freestanding HfO2 membrane with (110) faces and 6 cation layers, derived from the tetragonal P42/nmc polymorph, Miller indices referred to a 3.6 × 3.6 × 5.2 Å cell, 1 HF adsorbed per 26 Å² surface cell on each side by r²SCAN+rVV10 (remark: the same calculation in HSE06 missed its lab check; it may have no barrier to the lower form; sensitive to the arrangement of H; only metastable; the k-mesh can miss a band edge) => ionization energy (IE) from the bulk VBM to the mean vacuum level of the two faces 8.20 eV
hydroxylated m-ZrO2(-111), OH_br density = 4.5 nm⁻² (br = bridging), reaction (O)2Zr(C5H5)(NMe2)* + H2O → (O)2Zr(C5H5)(OH)* + HNMe2 (co-reactant's ligand exchange; following O-H* + ZrCp(NMe2)3 → O-Zr(C5H5)(NMe2)2* + HNMe2 and then O-H* + O-Zr(C5H5)(NMe2)2* → (O)2Zr(C5H5)(NMe2)* + HNMe2; the grafted Zr is bonded to three O of the surface), 1.33 nm² simulation cell by transition-state theory on r²SCAN+rVV10 (remark: this method missed its lab check on barriers) => log rate (base 10, s⁻¹ per free site) with the gas at 1 Torr as the initial state, at 300 °C 5.0, log rate (base 10, s⁻¹ per free site) with the gas at 1 Torr as the initial state, at 400 °C 4.6, log10 of the rate constant in s⁻¹ from the adsorbed state at 100 °C 2.3, log10 of the rate constant in s⁻¹ from the adsorbed state at 200 °C 4.6, log10 of the rate constant in s⁻¹ from the adsorbed state at 300 °C 6.2, log10 of the rate constant in s⁻¹ from the adsorbed state at 400 °C 7.3
gaseous TaF5(thf), name: pentafluoro(tetrahydrofuran)tantalum by binary-encounter-Bethe (BEB) theory on Hartree-Fock orbitals with an ωB97M-V threshold (remark: not checked against measurements; Hartree-Fock's electronic state may differ from DFT's) => 12 eV total electron ionisation (EI) cross-section 0.0443 Å², 15 eV total electron ionisation (EI) cross-section 0.369 Å², 20 eV total electron ionisation (EI) cross-section 2.49 Å², 30 eV total electron ionisation (EI) cross-section 8.18 Å², 50 eV total electron ionisation (EI) cross-section 14.3 Å², 70 eV total electron ionisation (EI) cross-section 16.7 Å²
*CH2CH → *CH2 + *CH on the Si-terminated (111) facet of NiSi2 by optB88-vdW//rev-vdW-DF2 (remark: not checked against measurements) => reaction energy for separately adsorbed reactants and products 1.00 eV
AlCl3 adsorbed on the clean Cu(111) surface, molecularly adsorbed at 1.14 per nm² by r²SCAN+rVV10 => substrate deformation energy E_def,sub 0.05 eV, adsorbate distortion energy 1.00 eV, interaction energy between the distorted adsorbate and distorted surface -2.67 eV, nonlocal vdW term of the adsorption energy -0.47 eV, change in zero-point energy upon adsorption 0.00 eV, highest-frequency harmonic mode of the adsorbate 521 cm^-1
CH3 adsorbed on Si-terminated IrSi(011) (axes b < a < c) precovered with 3.2 (Cp) per nm², 1.57 nm² cell by r²SCAN+rVV10//rev-vdW-DF2 (remark: the same calculation in rev-vdW-DF2 missed its lab check on clean surfaces; the clean surface's cell may differ in width) => change in adsorption energy relative to the clean surface (positive = weaker binding) 0.70 eV
pair of neutral Ga and Ir atoms in vacuum, lowest-energy state found, classical scattering from the repulsive branch, as a function of c.m. collision energy by scalar-relativistic MP2 (remark: not checked against measurements) => transport cross section at 100 eV 4.52 Å²
dissociative electron attachment to gas-phase CF3NO yielding CF2NO⁻ + F, parent molecule: trifluoronitrosomethane by r²SCAN-D4//ωB97X-D3(BJ) (remark: not checked against measurements) => thermochemical threshold at 0 K 2.14 eV
vacancy of Pt beside a vacancy of Se in free-standing monolayer 1T-PtSe2 by r²SCAN+rVV10 => charge state with the lowest formation energy at midgap E_F 0.00 e
amorphous SiO2 with 4.1 OH per nm², reaction O-H* + Ru(C6H6)(chd) → O-Ru(C6H6)(chd·H)* (Ru(C6H6)(chd) = (benzene)(1,3-cyclohexadiene)ruthenium), 1.45 nm² cell by rev-vdW-DF2//r²SCAN+rVV10 (remark: not checked against measurements; one patch of a glass that a learned potential made; the slab has a lower form) => energy of the adsorbed products relative to the separated reactants -1.22 eV
reaction Ti(N(CH3)2)2Cl2* → Ti(N(CH3)2)2Cl* + Cl* on Al-terminated Al3Ti(110) by r²SCAN+rVV10//rev-vdW-DF2 (remark: this method puts whole depositions too far uphill) => reaction energy for separately adsorbed reactants and products 0.16 eV
Mo at the (10-12)[1-210] symmetric tilt grain boundary in hcp Ru, one solute atom per 0.69 nm² by RPBE (remark: only its sign in r2SCAN was checked against measurements) => change in Griffith work of interfacial separation per solute atom (Rice-Wang, negative if embrittling), solute at the energetically preferred site on either fracture surface -0.10 eV